near-interface N dangling bond in Al₂O₃/Al₀.₂₅Ga₀.₇₅N(0001) with two N-Ga back bonds and one N-Al back bond, 1.1 Å into the Al0.25Ga0.75N from interface 2, the N face, (000-1), of Al0.25Ga0.75N against Al2O3, total charge 0, reaction: N-H → bare N + H on a nearby anion
functional: RPBE
remark: one path at one site in one model; no saddle lies above both ends; not checked against measurements
forward barrier height: 2.06 eV

amorphous Si2N2O with 1.7 NH2, 3.4 OH and 3.4 NH per nm², band of the Si-O stretch of OH bonded to Si (the higher in wavenumber of 2 such; 3 modes per cell), 1.2 nm² cell
functional: r2SCAN+rVV10
remark: not checked against measurements; one small patch, and a learned potential made the glass
IR intensity per cell with the field normal to the surface: 170 km/mol

anatase-phase TiO₂ with 1 Lu substituted for Ti and 1 H inserted interstitially in a cell of 16 formula units, lowest arrangement found, stress-free, space group Pm, the ideal anatase cell's axes a ≤ b, single domain at 0 K and fixed strain
functional: PBEsol
remark: the same calculation in r2SCAN+rVV10 missed its lab check
mean static dielectric constant ε_0: 50.5
ε_a(0): 63.5
ε_b(0): 60.1
static dielectric constant along c: 27.9

Al₂O₃-covered, gallium-terminated GaAs(001), O atom (bonded to 2 Al at 1.82 to 1.91 Å and 1 Ga at 1.95 Å; 3.6 Å from the defect's centre; 1.2 Å into the amorphous Al2O3 from the interface) at a Ga dangling bond (backed by two As and one O) with added Cl (charge 0; 0.2 Å into the GaAs from the interface) in a stack
functional: HSE06
remark: one small model of the interface
net charge on O from ground-state IAO population analysis: -0.84 e

P_In near the interface of pseudomorphic In₀.₅Ga₀.₅As on InP(001), 6.8 Å into the InP from interface 1, at a site bonded to 4 P
functional: HSE06
remark: one site in one model; this method missed its lab check
energy of the +2/+1 transition level relative to the valence-band edge of In₀.₅Ga₀.₅As: 0.47 eV
(+2/+1) charge transition level below the CBM of In₀.₅Ga₀.₅As: 0.05 eV
energy of the +2/+1 transition level relative to the valence-band edge of InP: 0.93 eV
(+2/+1) charge transition level below the CBM of InP: 0.39 eV

cobalt metal (Co) (P6₃/mmc), [12̄10] step (for a miscut toward (101̄0)) on the (101̄1) surface, unreconstructed, terrace ending in a close pair of planes, one layer high, from the vicinal (30-32) surface with terraces 12.5 Å wide, lowest-energy edge termination in PBEsol, whose least coordinated atom is Co with 8 neighbours
functional: LDA on rescaled PBEsol geometries
remark: the same calculation in r2SCAN+rVV10 missed its lab check; depends on the convention for the terraces' area, here their perpendicular projection
ledge formation energy per edge repeat unit: 120 meV
step line energy: 49.5 meV/Å

aqueous conversion of [Co(SO4)(OH)(H2O)4] (octahedral, singlet, ligand bound by 1 sulfuryl O) to [Co(SO4)(OH)(H2O)3] (octahedral, quintet, ligand bound by 2 sulfuryl O), balanced by liquid water; ligand, in any protonation state: sulfate
functional: PBE0-D3(BJ)/SMD//B3LYP-D4 with no outer waters
remark: not checked against measurements
Gibbs energy change under standard-state conditions at 25 °C: -19.4 kJ mol⁻¹

aqueous reaction of the OH⁻ ion with Zr(OSiH₃)₂(OH)–OSiH₃ (a molecular model of zirconium silicate) to cleave the Zr–O linkage, 3 further explicit waters, etchant at 1 mol/L, hydrolysis
functional: ωB97M-V/SMD//B3LYP-D4
remark: this method missed its lab check; the change with temperature is unreliable; the vibrations don't confirm a saddle; the metal has fewer neighbors than in many solids, so may react far more easily than its film; the metal may hold too few waters; ωB97M-V's barriers on metals are below measured ones; forms with a further bridge, which can be much lower, were left out
Δ‡G at 80 °C (greatest increase from the reactants or any preceding local minimum): 54.4 kJ mol⁻¹
base-10 logarithm of the per-bond Eyring rate in s⁻¹ at 80 °C and an etchant concentration of 1 mol L⁻¹: 4.8

Si₂H₆* → 2 SiH₃* over Si-terminated Mo₃Si(110) bearing 3.7 PF₃ per nm², 1.35 nm² cell
functional: rev-vdW-DF2
remark: the layer rearranges into a higher form than its reference, and a lower one may exist; the saddle is mainly another motion than the bond's breaking
transition-state Si–Si bond length for the bond being broken: 2.39 angstrom
abs(ν_imag) at the TS, rigid slab: 59 cm⁻¹
total net Bader charge of the adsorbed species in the TS geometry: -0.22 e
zero-point vibrational energy correction to the forward reaction barrier: -0.03 eV

monoclinic zirconium oxide, Mg-Ta pair (Mg_Zr–Ta_Zr), charge 0, spin 1/2, about C1 symmetry, nucleus: O with 1 Mg at 2.18 Å and 2 Zr at 2.20 to 2.26 Å, with the most spin
functional: PBEsol on HSE06 geometries
remark: this charge is never the stable one
¹⁷O Fermi contact term: -22.6 MHz
¹⁷O anisotropic hfi parameter (A∥ − a)/2: -91.7 MHz
oxygen-17 quadrupole coupling constant (QCC): -10.2 MHz
Voronoi atomic spin population ρ: 0.634 electrons

the reaction CH3N(CH3)CH2CHNCH3* → CH3N(CH3)CH2CHNCH2* + H* on Al-terminated NiAl(100)
functional: harmonic transition-state theory on RPBE//rev-vdW-DF2
log10 k_f(200 °C) in s⁻¹: 7.0
log10 k_f(300 °C) in s⁻¹: 8.1
log10 k_f(400 °C) in s⁻¹: 8.8
log10 of the backward rate constant in site⁻¹ s⁻¹ at 300 °C and unit coverages: 6.6
log10 of the reaction probability per incident gas molecule at 300 °C: 0.0

rearranged form of amorphous InGaZnO4 with OH, then modified (OH replaced by Cl: 5.2 per nm²), recoil ejection of GaCl from the surface, kick along the outward normal to the group GaCl as a whole with ligands that it shared with its neighbours, which has 3 Ga-O and 1 Cl-In bonds to the surface and whose Ga lies 3.27 Å below the highest atom, 1.16 nm² cell at 0 K, one trajectory after a recoil of 15.49 eV
functional: r2SCAN molecular dynamics
remark: a learned potential made the glass
height gain of the GaCl after 97.3 fs: 3.50 angstrom
height gain of the GaCl after 119.8 fs: 4.01 angstrom
height gain of the GaCl after 145.3 fs: 4.52 angstrom
height gain of the GaCl after 172.3 fs: 5.02 angstrom
height gain of the GaCl after 199.3 fs: 5.51 angstrom

a single Pt adatom on Mo(100)
functional: transition-state theory on RPBE with PBEsol's prefactor
remark: the same calculation in r2SCAN+rVV10 missed its lab check on barriers; probably depends on the cell's size; the prefactor is assumed, and may be tenfold off
exchange rate per path with a surface atom at 25 °C: 0.00016 s⁻¹
exchange rate per path with a surface atom at 100 °C: 0.28 s⁻¹
exchange rate per path with a surface atom at 250 °C: 1400 s⁻¹
exchange rate per path with a surface atom at 400 °C: 160000 s⁻¹

a Ga vacancy near the interface of HfO2 on GaAs(110), 5.0 Å into the GaAs from interface 2, the lower (110) face of GaAs against HfO2, at a site bonded to 4 As, Fermi level at the VBM of GaAs, against α-Ga
functional: HSE06
remark: one site in one model; a broken-symmetry spin state; a hybrid's energy for a metal is a doubtful reference; not checked against measurements
formation energy (q = -1): 4.20 eV

Au(C₂H₄NO₂)(OH)⁻ (aq), linear, singlet, ligand bound by 1 amine N; ligand, in any protonation state: glycinate
functional: B3LYP-D4/C-PCM with no outer waters
O-H bond distance (most positive H): 0.969 angstrom
zero-point energy: 216.2 kJ mol⁻¹
Au coordination number: 2

luzonite-type Ga₃AlAs₄, Co interstitial, an ordered alloy
functional: r2SCAN with HSE06 band edges
remark: a lower state may be missing; a charge may not be stable
lowest charge state that is stable: -1 e

reaction Hf(MeCp)2N* → Hf(MeCp)2* + N* on Hf/N-terminated HfN(100)
functional: r2SCAN+rVV10//rev-vdW-DF2
remark: this method puts whole depositions too far uphill; an adsorbate's ring lies on the surface, and has nearly left its metal
reaction energy at infinite separation of the adsorbed species: 2.44 eV

α-cristobalite SiO2(101) with 4.9 NH2 per nm², etch step (*O)SiF3 + HF(g) + HF(g) → *OH + HF(g) + SiF4(g) (HF breaking the last Si-O back bond, with a second HF as the proton's relay; once the site has reacted with 2 HF), 1.63 nm² cell
functional: r2SCAN+rVV10
remark: the surface is metastable, as it has a lower form
theoretical band gap of the thin slab before the reaction step, including surface states: 5.47 eV
theoretical HOMO–LUMO gap of the thin slab after the step (including surface states, any gaseous product removed): 5.14 eV

cubic diamond (carbon), Al-vacancy pair (Al_C–V_C), charge 0, spin 1/2, about Cs symmetry, nucleus: C with 3 C at 1.51 to 1.52 Å and 1 Al at 2.06 Å, with the most spin
functional: r2SCAN on HSE06 geometries
remark: in a test radical the isotropic part was over 25% off the all-electron value
isotropic HFCC for ¹³C: 104 MHz
dipolar ¹³C hyperfine coupling constant T (A∥ = a_iso + 2T): 31.3 MHz

(Na, Nb) co-substituted perovskite SrTiO₃ (2 Na on Sr sites and 2 Nb on Ti sites per 8 formula units), one quasi-random cell, stress-free, space group P1, pseudocubic axes a ≤ b ≤ c
functional: PBEsol
remark: not checked against measurements; functionals give different space groups; omits the quantum motion that keeps real SrTiO3 non-polar; includes local shifts around the defects
mean Ti polar displacement along the a axis: 0.052 angstrom
mean Ti polar displacement ⟨u_b⟩: 0.099 angstrom
mean polar off-centring of titanium along the c axis: 0.070 angstrom

monoclinic hafnium dioxide, S-vacancy pair (S_O–V_O), on the O site with 3 Hf neighbours at a mean 2.08 Å and the O site with 3 Hf neighbours at a mean 2.08 Å, net spin 0 μB at charge 0 and 1 μB at charge -1, in a metastable form at charge 0
functional: HISS
remark: one charge is never the lowest (negative U)
ΔQ in the one-dimensional configuration coordinate diagram (0/-1): 2.95 amu^½ Å
maximum displacement of any atom between the q = 0 and q = -1 geometries: 0.17 angstrom

single Re adatom on clean NiSi(010) (Pnma setting with b as the shortest axis)
functional: transition-state theory on r2SCAN+rVV10
remark: this method missed its lab check on barriers; probably depends on the cell's size; the thin slab distorts; the surface is metastable, as it has a lower form
Γ_hop per path in the easiest direction at 25 °C: 8.5e-30 s⁻¹
Γ_hop per path in the easiest direction at 100 °C: 2.2e-21 s⁻¹
Γ_hop per path in the easiest direction at 250 °C: 8.7e-12 s⁻¹
Γ_hop per path in the easiest direction at 400 °C: 1.8e-06 s⁻¹

β-trisilicon tetranitride, Hf-O pair (Hf_Si–Oᵢ), net spin 1 μB at charge -1 and 0 μB at charge -2, in a metastable form at charge -1
functional: DD-r2SCAN
remark: one charge is never the lowest (negative U); such values missed their lab check
ΔE_rel at q = -1, initial geometry q = -2: 0.95 eV
mean number of phonons emitted (Huang–Rhys factor) on relaxing in charge state -1 from the charge -2 geometry: 15
effective phonon energy ħΩ in charge state -1, along the -1/-2 configuration coordinate: 58 meV
ΔE_rel at q = -2, initial geometry q = -1: 1.02 eV
mean number of phonons emitted (Huang–Rhys factor) on relaxing in charge state -2 from the charge -1 geometry: 14
effective phonon energy ħΩ in charge state -2, along the -1/-2 configuration coordinate: 64 meV

transfer of the cyclic CCHCHCHCH ligand from adsorbed Rh(cyclo[CCHCHCHCH])(C₂H₄)₂ to the Rh(100) surface, giving Rh(C₂H₄)₂* and cyclo[CCHCHCHCH]*
functional: r2SCAN+rVV10//rev-vdW-DF2
remark: the same calculation in rev-vdW-DF2 missed its lab check; an adsorbate's ring lies on the surface, and has nearly left its metal; the saddle has no imaginary mode on a rigid slab
E_a from the adsorbed reactant: 0.55 eV

aluminium nitride (AlN), Ti at the Al position, charge -1, 2 unpaired electrons, no free-carrier scattering, 1e20 defects/cm³, averaged over directions
functional: r2SCAN + T-matrix and Boltzmann transport
remark: this method missed its lab check on dopants that give free carriers; the defect's scattering is probably a little low; leaves out scattering by the defect's spin or reorientation
reduction in lattice thermal conductivity at 300 K: 55 %
extra thermal resistivity at T = 300 K: 3.5 m K/kW

the gas-phase ligand exchange RuOF4 + BCl3 → RuOClF3 + BCl2F
functional: transition-state theory with Eckart tunneling on PBE0-D3(BJ)//ωB97X-D3(BJ)
remark: not checked against measurements; part of the path wasn't followed, so the barrier may be higher
log10(k_∞/cm³ molecule⁻¹ s⁻¹) at 100 °C: -18.8
log10(k_∞/cm³ molecule⁻¹ s⁻¹) at 200 °C: -17.9
log10(k_∞/cm³ molecule⁻¹ s⁻¹) at 300 °C: -17.2
log10(k_∞/cm³ molecule⁻¹ s⁻¹) at 400 °C: -16.8

SiC (P63mc), interstitial N at the C core of the basal 90° Shockley partial, 4H polytype, Burgers vector 1/3⟨1-100⟩, line along ⟨11-20⟩, glide plane (0001), core structure: glide set, with the single-period reconstruction, one defect per 12.3 Å of line
functional: r²SCAN
nearest-neighbor distance of N at the dislocation core, charge state +1: 1.71 angstrom
q_Löwdin(N) at the dislocation core, defect charge q = +1: -0.99 e
separation between the most favourable binding site and the centre of the dislocation core in charge state +1: 1.4 angstrom
ΔV/V (Voronoi) of its most favorable site in the clean core (q = +1): -1.8 %

Si₀.₅Ge₀.₅(100)-(2×1):F (one F per dimer atom), etch step (*Ge)(*Si)GeF2 + F2(g) → (*Si)GeF3 + *GeF (F2 breaking the Ge-Ge back bond; once the site has reacted with 1 F2), at the Ge that starts bonded to F at 1.72, F at 1.78, Si at 2.40 and Ge at 2.43 Å, whose 2.43 Å bond breaks, 1.22 nm² cell
functional: r2SCAN+rVV10
remark: one random arrangement of the alloy
vibrational zero-point correction to the product energy with respect to the infinitely separated reactants: 0.06 eV

copper dialuminide (CuAl₂) (I4/mcm), random substitution of aluminum by silver, 6.2 per 100 lattice sites, or 9% of the Al sites
functional: PBEsol
Fermi-level DOS per atom: 0.36 states/(eV atom)

tetragonal strontium titanium oxide, Mo at the Ti position, charge +1, spin 1/2, about C1 symmetry, nucleus: O with 1 Ti at 1.93 Å, 1 Mo at 2.00 Å and 2 Sr at 2.70 to 2.76 Å, 2.0 Å from the atom with the most spin
functional: r2SCAN on HSE06 geometries
remark: some of the distortion may be the host's own; in a test radical the isotropic part was over 25% off the all-electron value
¹⁷O Fermi contact term: -2.13 MHz
¹⁷O anisotropic hfi parameter (A∥ − a)/2: -4.61 MHz

H₃PO₄ etching of the In-O bond of the In(OH)₂(H₂O)-OZn(OH)(H₂O)₂ cluster (model of an In, Ga, Zn or Sn oxide, e.g. IGZO or ITO) in water, 3 further explicit waters, etchant at 1 mol/L, a path on which the metal first binds the new group
functional: r2SCAN-D4/SMD//B3LYP-D4
remark: this method missed its lab check; the change with temperature is unreliable; the metal has fewer neighbors than in many solids, so may react far more easily than its film; the metal may hold too few waters; ωB97M-V's barriers on metals are below measured ones; forms with a further bridge, which can be much lower, were left out
base-10 logarithm of the per-bond Eyring rate in s⁻¹ at 160 °C and an etchant concentration of 1 mol L⁻¹: 9.3

pristine bixbyite-type Y₂O₃(111), O atom (bonded to H and C, and to Y of the surface) of intact adsorbed HCOOH, coverage 0.52 per nm²
functional: PBEsol ΔSCF on r2SCAN+rVV10 geometries
remark: its lab check passed, but had no case like this; at best metastable, as a reacted form is lower
O 1s core-level binding energy (CLBE, from the surface's pre-adsorption vacuum level, aligned to one measured peak): 537.44 eV
binding energy offset of the oxygen 1s photoemission peak from the substrate's own peak: 3.39 eV